Crystal; Symmetry; Theory; Remark; Magnetic moment per atom [μB/atom]
TaMnAl; No. 63; DFT-r2SCAN; -; 0.00
CsPd2As2; C2/m; DFT-PBEsol; -; 0.00
CsVB₂O₆; No. 36; DFT-r2SCAN; -; 0.00
AgAlGe₂S₄; No. 14; r2SCAN+rVV10; -; 0.00
In₂AsP; No. 33; DFT-r2SCAN; -; 0.00
GeSi₃C₄; No. 121; r2SCAN+rVV10; -; 0.00
Li₃Rh₄AgCd₄Sn₄; No. 111; r2SCAN+rVV10; the magnetic order is undecided; 0.00
NaAuIn₄; No. 63; DFT-r2SCAN; -; 0.00
Mg2Cr3N5; Cmc21; DFT-r2SCAN; -; 0.70
GdSiBO₅; No. 14; DFT-r2SCAN; the magnetic order is undecided; 0.00
Pt₄CuAl; No. 8; DFT (LDA); -; 0.00
HfTaPd₆; No. 194; DFT-r2SCAN; -; 0.00
AgCu₄O₅; No. 87; r2SCAN+rVV10; -; 0.00
Hg4Zr12N11; P-3m1; DFT-r2SCAN; -; 0.00
Ca2TiO4; Pba2; DFT-r2SCAN; -; 0.00
Ni4ZnB4; Immm; DFT-r2SCAN; -; 0.00
SrMg₂₃O₂₄; No. 69; DFT-HSE06; -; 0.00
MnSiAsSe; No. 87; DFT-r2SCAN; -; 0.00
Ir3Pt2Sn4Bi2; P-3m1; DFT-r2SCAN; -; 0.00
LiCaCuSnS4; I-4; r2SCAN+rVV10; -; 0.00
CdHfO3; R-3; DFT-HSE06; -; 0.00
AcHf2N3; P-3m1; DFT-r2SCAN; -; 0.00
PdSn₅Ge₁₂O₃₆; No. 5; r2SCANh; -; 0.00
Sc₂Zr₂GeSi₂Se; No. 59; DFT-r2SCAN; -; 0.00